[optB88-vdW//rev-vdW-DF2] Co(0001) with adsorbed PO (remark: the same calculation in rev-vdW-DF2 missed its lab check): E_form (ref. H2O(g), PH3(g), H2(g)) = -1.52 eV
[r2SCAN + a Boltzmann size-effect model] W5Si3 (space group I4/mcm), (100) top surface, current in that plane and perpendicular to [001], single crystal with fully diffuse surfaces (remark: not checked against measurements; its bulk resistivity comes from a calculation that missed its lab check): ρ(295 K) of a square wire, w = h = 5 nm = 75.2 micro-ohm cm, ρ(295 K) of a square wire, w = h = 10 nm = 59.2 micro-ohm cm, ρ(295 K) of a square wire, w = h = 20 nm = 51.6 micro-ohm cm
[rev-vdW-DF2] bare α-Al2O3(0001), band of the antisymmetric N-C stretch of CH3 bonded to N (mixed with the skeletal bend at Al bonded to N and three O; one mode per cell) at the reacting site after the step SiMe3(NMe2) → SiMe3* + NMe2*, 1.4 nm² cell (remark: the product may have lower forms): ⟨d⟩ of the stretching bonds = 1.449 angstrom
[hybrid DFT (HSE06)] single Sb adatom on a suspended Sb monolayer with the buckled hexagonal structure (remark: such values missed their lab check): (+/0) thermodynamic transition level above the valence band edge = -0.14 eV, donor ionization energy (+/0) = 1.94 eV, ε(+1/0) vs. vacuum = -5.38 eV, acceptor ionization energy (0/-) = 1.35 eV, (0/-) thermodynamic transition level below the conduction band edge = 0.45 eV, ε(0/-1) vs. vacuum = -3.89 eV
[rev-vdW-DF2] surface-bound HCO on silicon-terminated NiSi2(111): net charge of the adsorbed species by Bader analysis = -1.49 e, Δφ on adsorption at 1.15 nm² per adsorbate = 0.10 eV, harmonic ν_max of the adsorbate = 2952 cm⁻¹
[r2SCAN+rVV10//rev-vdW-DF2] cyclo[C(CH2CH3)CH2CH2CH2CH2] ring adsorbed on Si-terminated IrSi(011) (b < a < c setting) (remark: the same calculation in rev-vdW-DF2 missed its lab check): E_f (vs. CH4(g), H2(g)) = 4.44 eV
[HSE06-D3(BJ)//r2SCAN+rVV10] a-Si3N4 with 4.3 NH2/nm² and 4.3 NH/nm², tetrakis(dimethylamido)hafnium adsorbed on a full inhibitor layer of benzotriazole (bound by benzotriazole + NH2* → C6H4N3* + NH3; 3.4 per nm²), 1.16 nm² surface unit cell (remark: not checked against measurements; one patch of a glass that a learned potential made; the slab has a lower form): adsorption energy of the intact molecule, negative when bound = -0.75 eV
[DD-PBE0] substitutional F at the O site in a-InGaZnO with In:Ga:Zn = 3:1:1, site: O, original bonds: O–In 2.06 Å, O–In 2.06 Å, O–In 2.17 Å (remark: a learned potential made the glass; not checked against measurements; one site in one model): O-vacancy filling reaction energy vs. ½F2 (q_empty = 0, q_filled = +1, E_F at CBM, favorable below zero) = -3.59 eV, O-vacancy filling reaction energy vs. ½F2 (q_empty = +2, q_filled = +1, E_F at CBM, favorable below zero) = -4.81 eV